- BaCr5Se8 (C2/m): r2SCAN meta-GGA (remark: has imaginary modes; without LO-TO splitting) top optical phonon 281 cm⁻¹
- La2PtO4 (Cmce), at 300 K: r2SCAN meta-GGA lattice thermal conductivity 8.0 W/(m K), isotopically pure lattice thermal conductivity 8.0 W/(m K), lattice thermal conductivity in 100 nm grains 5.7 W/(m K), lattice thermal diffusivity 3.5 mm²/s, isochoric heat capacity 2.28 MJ/(m³ K), heat capacity weighted anharmonic linewidth percent of frequency 3.1
- HfZr2B6 (P6/mmm): PBEsol + SOC plasma energy 4.4 eV, root mean square Fermi speed 0.91 ×10⁶ m/s, coupling weighted logarithmic mean phonon energy 43 meV, coupling weighted root mean square phonon energy 57 meV, lambda times mean square phonon energy 380 meV², phonon energy below which half of lambda lies 34 meV
- SrGa2SnO6 (R-3): r2SCAN meta-GGA (remark: without LO-TO splitting) top optical phonon 609 cm⁻¹